Simulation summary

| crystal | space group | case | theory | remark | result |
|---|---|---|---|---|---|
| anatase-phase TiO2 | - | (001) epilayer, biaxial strain +1%, SG I41/amd, parent anatase axes, a ≤ b | r2SCAN+rVV10 | this method missed its lab check; r2SCAN+rVV10 missed a lab check of how strain shifts anatase's soft mode | soft TO mode frequency for E ∥ a 214 cm⁻¹; frequency of the soft mode polarized along b 214 cm⁻¹; soft TO mode frequency for E ∥ c 348 cm⁻¹; soft-mode fraction of the ionic dielectric constant along a 0.90; soft-mode share of the b-axis lattice permittivity 0.90; fraction of the c-axis ionic permittivity due to the soft mode 1 |
| AuNi3Si6 | R-3m, No. 166 | geometry optimized at the r²SCAN level | HSE06 hybrid DFT | - | specific Sharvin conductance, (0001) plane 0.229 ×10¹⁵ S/m²; specific Sharvin conductance, (10-10) plane 0.529 ×10¹⁵ S/m²; specific Sharvin conductance, (11-20) plane 0.503 ×10¹⁵ S/m²; specific Sharvin conductance, (10-11) plane 0.526 ×10¹⁵ S/m² |
| underdense amorphous InGaZnO4 of density 5.24 g/cm³ | - | Zn atom (bonded to 5 O; 2.67 Å from the defect) at interstitial H (charge -1; as H on metal; nearest metals In at 1.8 Å, Zn at 2.7 Å, Zn at 2.7 Å, Ga at 2.9 Å and Ga at 3.3 Å) | r2SCAN meta-GGA | not checked against measurements; a learned potential made the glass; usually not the lowest form at this charge; without the cell's charged background, about 0.2 eV higher per unit of positive charge; with the core hole its sign may differ | Zn 1s binding energy shift in the initial-state approximation, relative to the Zn mean in the pristine film 0.23 eV; initial-state Zn 1s core-level binding energy shift relative to the same atom in the defect-free structure -0.15 eV |
| Ti | P63/mmc | interstitial F, under 1 bar of F2, if no compound forms | RPBE on rescaled r2SCAN geometries | not checked against measurements; beyond the dilute limit, so only a formal value | log10 of the equilibrium concentration of dissolved F in atoms per host atom at 100 °C 36.7; log10 of the equilibrium concentration of dissolved F in atoms per host atom at 400 °C 18.4; log10 of the equilibrium concentration of dissolved F in atoms per host atom at 800 °C 10.0 |